First-principles data

Compound & Space group & Functional & Remark & Energy of mixing from BeTe and BeO in the F-43m structure [meV/atom] \\
\hline
Be4Te3O & P-43m & r2SCAN & - & 436.5 \\
cubic Be$_4$TeO$_3$ & P-43m, No. 215 & rMS-RPBEl & doubtful: the cell and its end members may not have kept one structure & 740.8 \\
Be2TeO & P-4m2 & r2SCAN & doubtful: the cell and its end members may not have kept one structure & 761.1 \\